DFT results

At the r2SCAN+rVV10 level, C6H4N2S4 (space group P21/c) shows an electron effective mass at 22° from [101] of 1.4 m_e, an electron effective mass me* along the b direction of 2.4 m_e and an electron effective mass at 30° from [10−1] of 3.0 m_e.
At the r2SCAN with spin–orbit coupling level, C4H4N6S2 (space group C2/c) shows a r²SCAN bandgap including SOC of 3.74 eV.
At the r2SCAN+rVV10 shifted to the HSE06 gap level, InLa5Te8 (space group I-4) shows a long-wavelength refractive index of 3.33, a high-frequency dielectric constant ε∞ of 11.1, an index of refraction n for 589 nm light of 4.08, a long-wavelength Δn of 0.071, a birefringence at a wavelength of 589 nm of 0.084 and a photon energy hν at the 1 per micron onset of direct absorption of 1.72 eV.
According to r2SCAN+U, CoTiV4O12 (space group C2) has an elastic constant C44 of 42.7 GPa, an elastic constant C55 of 33.7 GPa, an elastic constant C66 of 46.1 GPa, an elastic constant C15 of -4.2 GPa, an elastic constant C25 of -21.5 GPa and an elastic constant C35 of -18.0 GPa.